Q: What does HSE06 give for ZnNaP (P4/nmm, no. 129)?
A: The computed least direct gap is 1.80 eV.

Task: estimate the r²SCAN result for Au₂ZnO₄ (C2/c, no. 15).
Answer: shear modulus 48 GPa

Q: What does an optimally tuned hybrid (PBE-based) give for Rb2AgAsCl6 (Fm-3m)?
A: The tuned share of exact exchange at short range is 37.7 % and the spread of the Wannier function that it's tuned on is 8.24 Å².

Task: estimate the r2SCAN+rVV10 result for BiSb (Fm-3m).
Answer: density 8.70 g/cm³, energy above competing phases 53 meV/atom, cohesive energy 2.63 eV/atom and states at Fermi level 0.30 per eV per atom
Experiment gives BiSb (R-3m) a density of 8.392 g/cm³ (284.15 K, specific gravity of Bi-Sb alloy).

Task: estimate the r²SCAN result for rubidium peroxide (Rb₂O₂) (Immm, no. 71).
Answer: density 3.81 g/cm³, energy above competing phases -96 meV/atom and cohesive energy 2.92 eV/atom
In the lab, it shows a density of 3.8 g/cm³ (orthorhombic, 298 K).

Q: What does r²SCAN give for La3SnC (Pm-3m)?
A: The resistivity at 300 K of a square wire 8 nm wide in r2SCAN is 119.5 μΩ cm.

Task: estimate the HSE06 result for InAlI4 (I41/a).
Answer: computed least direct gap 3.33 eV

Task: estimate the r2SCAN+rVV10 result for Ge₃Br₂Cl₄ (P1̄, no. 2) (remark: without LO-TO splitting).
Answer: top optical phonon 272 cm⁻¹

Q: What does linear response in PBEsol give for Al₆Rh₄La (P6̄m2, no. 187)?
A: The electron-phonon coupling λ is 0.40.

Q: What does r2SCAN+rVV10 give for tin(II) bromide iodide (SnIBr) (Pnma, no. 62)?
A: The mean electron mass is 0.51 electron masses.

Q: What does r2SCAN+rVV10 give for MgLiCl₃ (Imm2, no. 44)?
A: The energy of formation is -2.16 eV per atom.

Task: estimate the HSE06 result for Rb2GaF7 (P4/mmm).
Answer: electronic permittivity 2.05, lowest optical vibration at Γ 27 cm⁻¹ and highest vibration at Γ, with the longitudinal shift 645 cm⁻¹